Within r2SCAN + SOC, YCr$_{2}$Fe$_{10}$ (Immm, #71) is found to have an yttrium orbital moment m$_{orb}$ for S ∥ c of -0.009 μ_B, a chromium orbital moment m$_{orb}$ for S ∥ c of -0.030 μ_B, an Y orbital moment for magnetization along the b axis of -0.006 μ_B and a Cr orbital moment for magnetization along the b axis of -0.016 μ_B. Li$_{2}$TiV$_{2}$S$_{6}$ (C2/m, #12) was studied in r2SCAN + SOC, where its m$_{L}$(Ti) with the spin axis along [−0.47 0 1] equals -0.002 μ_B and its m$_{L}$(V) with the spin axis along [−0.47 0 1] equals -0.026 μ_B. BaMn2Al9 (P6/mmm) was studied in r2SCAN + SOC, where its barium orbital moment m$_{orb}$ for S ∥ c equals 0.000 μ_B, its manganese orbital moment m$_{orb}$ for S ∥ c equals 0.018 μ_B, its μ$_{orb}$ of Ba (spins ∥ a) equals -0.002 μ_B and its μ$_{orb}$ of Mn (spins ∥ a) equals 0.019 μ_B. Within r2SCAN + SOC, SrFeGe (P4/nmm, #129) is found to have a m$_{orb}$(Fe) for M ∥ [1 $\bar{1}$ 0] of 0.064 μ_B and an iron orbital moment m$_{orb}$ for S ∥ c of 0.066 μ_B. Within r2SCAN + SOC, ZnV$_{2}$Se$_{4}$ (I4$_{1}$/amd, #141) is found to have a selenium orbital moment m$_{orb}$ for S ∥ c of 0.010 μ_B and a μ$_{orb}$ of Se (spins ∥ a) of 0.008 μ_B. TaCrPd$_{6}$ (P4/mmm, #123) was studied in r2SCAN + SOC, where its chromium orbital moment m$_{orb}$ for S ∥ c equals 0.020 μ_B and its μ$_{orb}$ of Cr (spins ∥ a) equals 0.014 μ_B. Nb$_{2}$Co$_{3}$Ir$_{3}$ (Pmmm, #47) was studied in r2SCAN + SOC, where its μ$_{orb}$ of Nb (spins ∥ a) equals 0.000 μ_B and its niobium orbital moment m$_{orb}$ for S ∥ c equals 0.003 μ_B. Within r2SCAN + SOC, Ti$_{2}$VZn$_{2}$ (C2/m, #12) is found to have a m$_{L}$(V) with the spin axis along [0.01 1 0.01] of -0.020 μ_B and a m$_{L}$(V) with the spin axis along [−0.60 0.03 1] of -0.018 μ_B. Within r2SCAN + SOC, HfMnPt$_{2}$ (P4/mmm, #123) is found to have a hafnium orbital moment m$_{orb}$ for S ∥ c of -0.027 μ_B, a manganese orbital moment m$_{orb}$ for S ∥ c of 0.005 μ_B, a μ$_{orb}$ of Hf (spins ∥ a) of -0.004 μ_B and a μ$_{orb}$ of Mn (spins ∥ a) of -0.002 μ_B. MnPdPtZn (I$\bar{4}$m2, #119) was studied in r2SCAN + SOC, where its manganese orbital moment m$_{orb}$ for S ∥ c equals 0.025 μ_B and its μ$_{orb}$ of Mn (spins ∥ a) equals 0.024 μ_B. Ni8Pd2Cu (P-1) was studied in r2SCAN + SOC, where its m$_{L}$(Pd) with the spin axis along [0.77 0.75 1] equals 0.021 μ_B and its m$_{L}$(Pd) with the spin axis along [1 0.61 −0.56] equals 0.021 μ_B. Within r2SCAN + SOC, Mg3ZrCo8 (P3m1) is found to have a zirconium orbital moment m$_{orb}$ for S ∥ c of -0.020 μ_B and a μ$_{orb}$ of Zr (spins ∥ a) of -0.020 μ_B. Within r2SCAN + SOC, LuFe$_{2}$Si$_{2}$ (I4/mmm, #139) is found to have an iron orbital moment m$_{orb}$ for S ∥ c of 0.068 μ_B, a silicon orbital moment m$_{orb}$ for S ∥ c of 0.000 μ_B, a μ$_{orb}$ of Fe (spins ∥ a) of 0.073 μ_B and a μ$_{orb}$ of Si (spins ∥ a) of -0.002 μ_B. Hf$_{2}$Mn (P$\bar{3}$m1, #164) was studied in r2SCAN + SOC, where its hafnium orbital moment m$_{orb}$ for S ∥ c equals -0.047 μ_B, its manganese orbital moment m$_{orb}$ for S ∥ c equals -0.031 μ_B and its μ$_{orb}$ of Hf (spins ∥ a) equals -0.035 μ_B. MnFeCo$_{14}$ (Cmmm, #65) was studied in r2SCAN + SOC, where its μ$_{orb}$ of Mn (spins ∥ a) equals 0.017 μ_B, its μ$_{orb}$ of Fe (spins ∥ a) equals 0.054 μ_B, its Mn orbital moment for magnetization along the b axis equals 0.018 μ_B and its Fe orbital moment for magnetization along the b axis equals 0.053 μ_B. Ca$_{2}$Mn$_{2}$C$_{2}$N (C2/m, #12) was studied in r2SCAN + SOC, where its m$_{L}$(Mn) with the spin axis along [−0.48 0 1] equals 0.013 μ_B. Within r2SCAN + SOC, TaV$_{4}$Ga$_{3}$ (Immm, #71) is found to have a m$_{orb}$(Ta) for M ∥ [4 0 $\bar{1}$] of 0.006 μ_B and a Ta orbital moment for magnetization along the b axis of -0.001 μ_B. Within r2SCAN + SOC, chromium arsenide (P6$_{3}$/mmc, #194) is found to have a chromium orbital moment m$_{orb}$ for S ∥ c of -0.006 μ_B and a μ$_{orb}$ of Cr (spins ∥ a) of -0.004 μ_B. Within r2SCAN + SOC, WMnAs$_{2}$ (Pmn2$_{1}$, #31) is found to have a μ$_{orb}$ of W (spins ∥ a) of 0.003 μ_B and a tungsten orbital moment m$_{orb}$ for S ∥ c of 0.005 μ_B. Within r2SCAN + SOC, Zr$_{2}$FeP (P2$_{1}$/m, #11) is found to have a m$_{L}$(Fe) with the spin axis along [1 0 −0.36] of 0.056 μ_B and a Fe orbital moment for magnetization along the b axis of 0.053 μ_B. WFeRhPt (I$\bar{4}$m2, #119) was studied in r2SCAN + SOC, where its μ$_{orb}$ of Rh (spins ∥ a) equals 0.001 μ_B. Ca$_{2}$Mg$_{2}$Ni$_{15}$ (R$\bar{3}$m, #166) was studied in r2SCAN + SOC, where its calcium orbital moment m$_{orb}$ for S ∥ c equals -0.002 μ_B and its μ$_{orb}$ of Ca (spins ∥ a) equals -0.001 μ_B. Within r2SCAN + SOC, HfCoRhPt (Pmmm, #47) is found to have a Rh orbital moment for magnetization along the b axis of 0.025 μ_B, a Pt orbital moment for magnetization along the b axis of 0.008 μ_B and a hafnium orbital moment m$_{orb}$ for S ∥ c of -0.011 μ_B. Within r2SCAN + SOC, YFeBC (P4/nmm) is found to have an iron orbital moment m$_{orb}$ for S ∥ c of 0.048 μ_B, a μ$_{orb}$ of Y (spins ∥ a) of -0.006 μ_B and a μ$_{orb}$ of Fe (spins ∥ a) of 0.080 μ_B. Cs2TlCrI6 (Fm-3m) was studied in r2SCAN + SOC, where its m$_{orb}$(I) for M ∥ [1 1 $\bar{1}$] equals 0.010 μ_B and its m$_{orb}$(I) for M ∥ [1 $\bar{1}$ 0] equals 0.010 μ_B. Within r2SCAN + SOC, CsCdVCl$_{6}$ (C2, #5) is found to have a m$_{L}$(V) with the spin axis along [−0.23 0 1] of -0.035 μ_B. CrTiS$_{4}$ (C2/m, #12) was studied in r2SCAN + SOC, where its m$_{L}$(Cr) with the spin axis along [0.72 0 1] equals -0.024 μ_B and its Cr orbital moment for magnetization along the b axis equals -0.018 μ_B. Mo$_{2}$CoRu (I4/mmm, #139) was studied in r2SCAN + SOC, where its ruthenium orbital moment m$_{orb}$ for S ∥ c equals -0.008 μ_B. Fe$_{2}$Rh (Cmcm, #63) was studied in r2SCAN + SOC, where its μ$_{orb}$ of Rh (spins ∥ a) equals 0.068 μ_B and its Rh orbital moment for magnetization along the b axis equals 0.064 μ_B. Within r2SCAN + SOC, YFeC$_{2}$ (Cc, #9) is found to have a m$_{L}$(Y) with the spin axis along [1 0 −0.30] of -0.002 μ_B, a m$_{L}$(Fe) with the spin axis along [1 0 −0.30] of 0.030 μ_B and an Y orbital moment for magnetization along the b axis of -0.003 μ_B. Within r2SCAN + SOC, CrMn$_{2}$FeN (P4/mmm, #123) is found to have a μ$_{orb}$ of Fe (spins ∥ a) of 0.067 μ_B. ScVCu$_{4}$Zn$_{2}$ (P4/mmm, #123) was studied in r2SCAN + SOC, where its μ$_{orb}$ of V (spins ∥ a) equals -0.013 μ_B.